At the PBEsol level, HfTiTaN₃ (space group I4mm, No. 107) shows an average DOS within approximately ±0.2 eV of the Fermi level of 0.398 states/eV per atom, an arithmetic mean of the Voigt and Reuss shear moduli of 157.9 GPa, an aggregate Young's modulus Y (VRH) of 401.1 GPa, a second-order elastic constant C11 of 515.5 GPa, a second-order elastic constant C12 of 298.1 GPa and a second-order elastic constant C13 of 120.3 GPa. According to HSE06, ZnSb₂ (space group I4₁22, No. 98) (fixed CdSb₂ cell) has an average DOS within approximately ±0.2 eV of the Fermi level of 0.119 states/eV per atom. According to HSE06, MoSi2-type AlAu₂ has an average DOS within approximately ±0.2 eV of the Fermi level of 0.197 states/eV per atom and an average Fermi velocity of 13.36 10⁵ m/s. According to HSE06, AuInSn (space group P2/m, No. 10) has an average DOS within approximately ±0.2 eV of the Fermi level of 0.347 states/eV per atom.